Dilute-limit Cu incorporation in HfTaIr6 [Fm-3m, cubic] was studied in r²SCAN, where its copper heat of solution equals 0.44 eV, its enthalpy of dissolution per Cu atom at saturation equals 0.44 eV, its lattice volume change per dissolved copper atom equals -1.5 Å3 and its solution enthalpy difference (at saturation minus from the element) equals 0.00 eV.